Task: estimate the DFT (r2SCAN) result for a (11-20) slab of CoFe3Mn3 [R3m, rhombohedral] (4.9 Å thick film) (remark: not the ground state).
Answer: computed band gap 0.00 eV

Task: estimate the DFT (r2SCAN) result for a selenium-on-tellurium substitution (SeTe) in Pd5ScTe [P4/mmm, tetragonal] (1 of 4 replaced).
Answer: lattice constant a 4.055 Å, lattice constant c 7.320 Å, mean distance from the doped site to its 8 nearest neighbours 2.636 Å and change in volume per atom -1.337 %

Q: What does hybrid DFT (HSE06) give for TaNb2Mo5 [Fmmm]?
A: The density of states within about 0.4 eV of the Fermi level is 0.486 states/eV per atom.

Task: estimate the hybrid DFT (HSE06) result for Sc3AsSeS [Imm2, orthorhombic].
Answer: volume 19.3 Å³/atom

Task: estimate the DFT (r2SCAN) result for a lithium-on-gold substitution (LiAu) in SnAu2In2 [P-3m1, trigonal] (1 of 12 replaced) (remark: doubtful).
Answer: substitution energy -0.38 eV

Q: What does DFT (r2SCAN) give for a (110) slab of Ru3TaGe2 [P4/mmm, tetragonal] (8.5 Å thick film)?
A: The mean distance to the nearest neighbour is 2.582 Å, the distance between the film's outermost nuclei is 6.805 Å and the shortest distance between two atoms is 2.497 Å.

Task: estimate the DFT (PBEsol) result for SnAgDy [P63mc, hexagonal].
Answer: volume 23.2 Å³/atom

Task: estimate the hybrid DFT (HSE06) result for Al2Mg2SrN4 [Cm, monoclinic].
Answer: onset of strong absorption (10 per μm) 4.630 eV, reflectance at 589 nm 13.27 %, refractive index at 589 nm 2.146, extinction coefficient at 589 nm 0.000, refractive index at 193 nm 2.451 and extinction coefficient at 193 nm 1.001

Q: What does r²SCAN+rVV10 give for V3SiC [Cmcm, orthorhombic]?
A: The volume is 11.4 Å³/atom.

Task: estimate the DD-r²SCANH+SOC result for Sb substituting for Bi in La3Cu3Bi4 [I-43d] (1 in 16).
Answer: computed widest gap near the Fermi level 0.425 eV and computed gap between filled and empty levels 0.425 eV

Task: estimate the HISS result for the (001) surface of Au5Ag2In3 [C2/c] (10.3 Å film).
Answer: work function 4.54 eV

Q: What does DFT (r2SCAN) give for a neutral tellurium-on-palladium antisite (TePd) (site 1 of 5) in Pd14CrTe [P4/mmm, tetragonal] (32-atom supercell)?
A: The mean outward shift of the defect site's first shell of neighbours is 0.014 Å and the largest shift of a host atom is 0.042 Å.

Task: estimate the DFT (r2SCAN) result for Bi substituting for Si (next to 4 C) in Si2C [I-4m2] (1 in 20).
Answer: density of states within about 0.4 eV of the Fermi level 0.189 states/eV per atom

Q: What does DFT (PBEsol) give for a lead-on-calcium substitution (PbCa) in SnCa2O4 [Pbam, orthorhombic] (1 of 8 replaced)?
A: The substitution energy is 4.64 eV.

Task: estimate the MACE-MPA-0 (machine-learned potential) result for a (10-11) slab of Mn2Te3 [P63/mcm, hexagonal] (4.0 Å thick film).
Answer: surface energy 0.28 J/m2

Task: estimate the DFT (PBEsol) result for Ga2Co4Ca3 [C2/m, monoclinic].
Answer: formation energy -0.15 eV/atom